DFT results

Calculations on P replacing Al in corundum (Al₂O₃) (charge -1, spin 1/2, about C3 symmetry, nucleus: Al with 6 O at 1.85 to 1.99 Å, 4.62 Å from the atom with the most spin, mean of 3 alike) with DD-PBE0 on HSE06 geometries yield a ²⁷Al C_Q of 2.52 MHz and a ∫(ρ↑ − ρ↓) dV over the atom's Voronoi cell of 0.001 electrons.